RbLi2Br3 (Cmc21) by r2SCAN+rVV10 => magnetic moment 0.00 μ_B/atom
monoclinic Ba5Co5O14 (barium cobalt oxide) (C2) by r2SCAN+U (remark: the magnetic order is undecided) => magnetic moment 0.38 μ_B/atom
tetragonal Sc4MgZrSi4 (scandium magnesium zirconium silicide) (P4/m) by DFT (r2SCAN) => magnetic moment 0.11 μ_B/atom
Cs2AuCl (P4/mmm) by r2SCAN+rVV10 => magnetic moment 0.00 μ_B/atom
hexagonal intermetallic ScMnCo4 (P63mc) by DFT (r2SCAN) => magnetic moment 1.69 μ_B/atom
orthorhombic NaTiF4 (sodium titanium fluoride) (Pbcn) by r2SCAN+U => magnetic moment 0.00 μ_B/atom
orthorhombic MnCrIr2O5F3 (Pmn21) by DFT (r2SCAN) => magnetic moment 0.00 μ_B/atom
monoclinic FeCr(BO3)2 (P21/c) by r2SCAN+U => magnetic moment 0.00 μ_B/atom